HfO2/SiO2 on Si0.5Ge0.5(001) strained to Si, Si dangling bond (backed by two Si and one Ge) with added F (charge 0; 0.2 Å into the amorphous SiO2 from the Si0.5Ge0.5/SiO2 interface at the channel's upper face; nearest its centre are F at 0.8 Å, Si at 0.8 Å and Si at 2.8 Å) in a stack by PBEsol on HSE06 geometries (remark: atoms' shifts narrowly missed their lab check; one small model of the interface; the alloy is an ordered stand-in) → defect-induced Si 2p core-level binding-energy shift without final-state effects, for an individual atom 0.8 Å from the defect centre 0.80 eV, defect-induced Si 2p core-level binding energy shift (initial-state approximation, mean of 2 atoms at 2.8 Å from the defect centre) -0.03 eV, defect-induced Ge 2p core-level binding-energy shift without final-state effects, for an individual atom 2.8 Å from the defect centre -0.01 eV, defect-induced O 1s core-level binding-energy shift without final-state effects, for an individual atom 3.4 Å from the defect centre 0.01 eV, defect-induced Si 2p core-level binding-energy shift without final-state effects, for an individual atom 3.8 Å from the defect centre 0.03 eV, defect-induced O 1s core-level binding-energy shift without final-state effects, for an individual atom 3.9 Å from the defect centre -0.02 eV
a-SiO2/a-InGaZnO4 stack (model 2), O vacancy with added 2 F (charge 0; 5.3 Å into the amorphous SiO2 from the interface; nearest its centre are O at 1.4 Å, Si at 1.9 Å and O at 2.0 Å) in a stack by PBEsol on HSE06 geometries (remark: atoms' shifts narrowly missed their lab check; one small model of the interface) → defect-induced Si 2p core-level binding-energy shift without final-state effects, for an individual atom 6.6 Å from the defect centre -0.16 eV
Si3N4/Al0.25Ga0.75N (polar faces), N vacancy (charge +1; 4.0 Å into the amorphous Si3N4 from the interface at the N face (000-1) of Al0.25Ga0.75N; nearest its centre are Si at 1.3 Å, N at 2.1 Å and Si at 2.2 Å) in a stack by PBEsol on HSE06 geometries (remark: atoms' shifts narrowly missed their lab check; one small model of the interface) → defect-induced Si 2p core-level binding-energy shift without final-state effects, for an individual atom 1.3 Å from the defect centre 1.02 eV, defect-induced N 1s core-level binding-energy shift without final-state effects, for an individual atom 2.1 Å from the defect centre 2.09 eV, defect-induced Si 2p core-level binding-energy shift without final-state effects, for an individual atom 2.2 Å from the defect centre 0.26 eV, defect-induced N 1s core-level binding-energy shift without final-state effects, for an individual atom 2.3 Å from the defect centre 1.05 eV, defect-induced Si 2p core-level binding-energy shift without final-state effects, for an individual atom 2.4 Å from the defect centre 0.53 eV, defect-induced N 1s core-level binding-energy shift without final-state effects, for an individual atom 2.6 Å from the defect centre 0.46 eV
SiO2 on the polar faces of GaN, O vacancy (charge 0; 0.7 Å into the amorphous SiO2 from the interface at the Ga face (0001) of GaN; nearest its centre are Si at 1.7 Å, Ga at 1.8 Å and O at 2.3 Å) in a stack by PBEsol on HSE06 geometries (remark: atoms' shifts narrowly missed their lab check; one small model of the interface) → defect-induced Si 2p core-level binding-energy shift without final-state effects, for an individual atom 3.7 Å from the defect centre 0.14 eV, defect-induced N 1s core-level binding-energy shift without final-state effects, for an individual atom 3.7 Å from the defect centre -0.33 eV, defect-induced O 1s core-level binding-energy shift without final-state effects, for an individual atom 4.1 Å from the defect centre 0.00 eV, defect-induced Si 2p core-level binding-energy shift without final-state effects, for an individual atom 4.1 Å from the defect centre -0.10 eV, defect-induced N 1s core-level binding-energy shift without final-state effects, for an individual atom 4.1 Å from the defect centre 0.01 eV
amorphous SiO2 with an amorphous Al2O3 overlayer, interstitial H (charge -1; 4.5 Å into the amorphous SiO2 from the interface; nearest its centre are H at 0.0 Å, Si at 1.5 Å and O at 2.3 Å) in a stack by PBEsol on HSE06 geometries (remark: atoms' shifts narrowly missed their lab check; one small model of the interface) → defect-induced Si 2p core-level binding-energy shift without final-state effects, for an individual atom 1.5 Å from the defect centre -1.98 eV, initial-state O 1s BE shift due to the defect for the atom with the lower of 2 distinct values 2.3 Å from its center -2.32 eV, change in O 1s binding energy on introducing the defect (initial-state model, single atom, higher in value of 2 kinds of site 2.3 Å from the defect centre) -2.21 eV, initial-state O 1s core-level shift (CLS) in binding energy due to the defect for a single atom at 2.7 Å from its centre (3rd highest in value of 3 inequivalent sites there) -1.81 eV, defect-induced initial-state O 1s binding-energy shift for one atom 2.7 Å from the defect center (2nd highest value among 3 site types at that distance) -1.61 eV, defect-induced O 1s BE shift without final-state effects (one atom 2.7 Å from the defect center, maximum signed value of the 3 site types there) -0.79 eV
Si3N4/GaN (polar faces), Si dangling bond (backed by three N) (charge 0; spin moment 1 μB; 5.1 Å into the amorphous Si3N4 from the interface at the N face (000-1) of GaN; nearest its centre are Si at 0.0 Å, N at 1.7 Å and N at 1.7 Å) in a stack by PBEsol on HSE06 geometries (remark: atoms' shifts narrowly missed their lab check; one small model of the interface) → defect-induced Si 2p core-level binding-energy shift without final-state effects, for an individual atom 0.0 Å from the defect centre 0.23 eV, defect-induced N 1s BE shift without final-state effects (mean of 2 atoms 1.7 Å from the defect center, lower signed value of the 2 site types there) 0.07 eV, change in N 1s binding energy on introducing the defect (initial-state model, single atom, higher in value of 2 kinds of site 1.7 Å from the defect centre) 0.14 eV, defect-induced Si 2p core-level binding energy shift (initial-state approximation, mean of 2 atoms at 2.7 Å from the defect centre) 0.01 eV, defect-induced Si 2p core-level binding-energy shift without final-state effects, for an individual atom 2.8 Å from the defect centre 0.02 eV, defect-induced N 1s core-level binding-energy shift without final-state effects, for an individual atom 2.9 Å from the defect centre 0.02 eV
pseudomorphic Si0.5Ge0.5/Si(001), Si vacancy (charge -2; 2.0 Å into the Si from the interface; nearest its centre are Si at 1.0 Å, Si at 2.1 Å and Si at 2.1 Å) in a stack by PBEsol on HSE06 geometries (remark: atoms' shifts narrowly missed their lab check; one small model of the interface) → defect-induced Si 2p core-level binding-energy shift without final-state effects, for an individual atom 3.5 Å from the defect centre -0.55 eV, defect-induced Si 2p core-level binding-energy shift without final-state effects, for an individual atom 3.6 Å from the defect centre -0.25 eV, defect-induced Si 2p core-level binding energy shift (initial-state approximation, mean of 2 atoms at 3.7 Å from the defect centre) -0.27 eV, defect-induced Si 2p core-level binding-energy shift without final-state effects, for an individual atom 3.8 Å from the defect centre -0.47 eV, defect-induced Si 2p core-level binding energy shift (initial-state approximation, mean of 5 atoms at 3.9 Å from the defect centre) -0.52 eV, defect-induced Si 2p core-level binding-energy shift without final-state effects, for an individual atom 4.4 Å from the defect centre -0.36 eV
SiO2-covered 4H-SiC(11-20), C vacancy (charge 0; 0.8 Å into the 4H-SiC from the interface; nearest its centre are O at 0.4 Å, Si at 1.7 Å and Si at 1.9 Å) in a stack by PBEsol on HSE06 geometries (remark: atoms' shifts narrowly missed their lab check; one small model of the interface; atoms move off their sites) → defect-induced Si 2p core-level binding-energy shift without final-state effects, for an individual atom 2.8 Å from the defect centre -0.58 eV, defect-induced C 1s core-level binding-energy shift without final-state effects, for an individual atom 2.8 Å from the defect centre -0.30 eV, initial-state C 1s BE shift due to the defect for the atom with the lower of 2 distinct values 3.0 Å from its center 0.00 eV, change in C 1s binding energy on introducing the defect (initial-state model, single atom, higher in value of 2 kinds of site 3.0 Å from the defect centre) 0.17 eV, defect-induced O 1s core-level binding-energy shift without final-state effects, for an individual atom 3.1 Å from the defect centre 0.00 eV, initial-state C 1s BE shift due to the defect for the atom with the lower of 2 distinct values 3.1 Å from its center -0.11 eV
SiO2 on Si(001), Si dangling bond (backed by three Si, a model of the Pb1 centre) with added F (charge 0; at the interface; nearest its centre are F at 0.8 Å, Si at 0.8 Å and Si at 2.7 Å) in a stack by PBEsol on HSE06 geometries (remark: atoms' shifts narrowly missed their lab check; one small model of the interface) → defect-induced Si 2p core-level binding energy shift (initial-state approximation, mean of 2 atoms at 4.3 Å from the defect centre) 0.03 eV, defect-induced O 1s core-level binding-energy shift without final-state effects, for an individual atom 4.4 Å from the defect centre -0.07 eV
film of HfO2 on SiO2-covered Si(001), interstitial O (charge 0; 6.5 Å into the Si from the Si/SiO2 interface at the channel's upper face; nearest its centre are O at 0.0 Å, Si at 1.6 Å and Si at 1.6 Å) in a stack by PBEsol on HSE06 geometries (remark: atoms' shifts narrowly missed their lab check; one small model of the interface) → defect-induced Si 2p core-level binding energy shift (initial-state approximation, mean of 2 atoms at 1.6 Å from the defect centre) 0.20 eV, defect-induced Si 2p core-level binding energy shift (initial-state approximation, mean of 2 atoms at 3.0 Å from the defect centre) -0.18 eV, defect-induced Si 2p core-level binding energy shift (initial-state approximation, mean of 2 atoms at 3.1 Å from the defect centre) -0.17 eV, defect-induced Si 2p core-level binding energy shift (initial-state approximation, mean of 2 atoms at 3.2 Å from the defect centre) -0.15 eV, defect-induced Si 2p core-level binding-energy shift without final-state effects, for an individual atom 3.7 Å from the defect centre 0.06 eV, defect-induced Si 2p core-level binding-energy shift without final-state effects, for an individual atom 3.8 Å from the defect centre 0.06 eV
SiO2 on (001)-oriented Si0.75Ge0.25 strained to match the silicon lattice, O vacancy (charge 0; 5.6 Å into the amorphous SiO2 from the interface; nearest its centre are Si at 1.3 Å, Si at 1.3 Å and O at 2.3 Å) in a stack by PBEsol on HSE06 geometries (remark: atoms' shifts narrowly missed their lab check; one small model of the interface; the alloy is an ordered stand-in) → defect-induced Si 2p core-level binding energy shift (initial-state approximation, mean of 2 atoms at 1.3 Å from the defect centre) -0.03 eV, defect-induced O 1s core-level binding energy shift (initial-state approximation, mean of 2 atoms at 2.3 Å from the defect centre) 0.14 eV, defect-induced O 1s core-level binding-energy shift without final-state effects, for an individual atom 2.4 Å from the defect centre 0.10 eV, defect-induced O 1s core-level binding energy shift (initial-state approximation, mean of 3 atoms at 2.5 Å from the defect centre) 0.03 eV, defect-induced Si 2p core-level binding-energy shift without final-state effects, for an individual atom 3.7 Å from the defect centre 0.16 eV, defect-induced O 1s core-level binding-energy shift without final-state effects, for an individual atom 3.7 Å from the defect centre 0.05 eV